Computed values

Q: What does ωB97X-D3(BJ) give for gaseous LuI3⁻ (doublet, anion of: lutetium triiodide)?
A: The charge on the Lu atom from Hirshfeld population analysis (HPA) is 0.10 e, the Hirshfeld partial charge on each iodine atom is -0.37 e, the Hirshfeld ρs(Lu) is 0.88 and the per-atom I Hirshfeld spin population is 0.04.